formula  space group  theory  result
CaMgTe2  P4/mmm  DFT (PBEsol)  shear modulus (Hill average) 27.19 GPa; Young's modulus (Hill average) 67.69 GPa; highest zone-centre vibration of the computed cell 203.8 cm⁻¹; energy of mixing from CaTe and MgTe in the Fm-3m structure 46.58 meV/atom; Poisson's ratio (Hill average) 0.245; longitudinal speed of sound in a polycrystal 4.175 km/s
In4NAs2Sb  I-4  DFT (r2SCAN)  energy of formation -0.16 eV per atom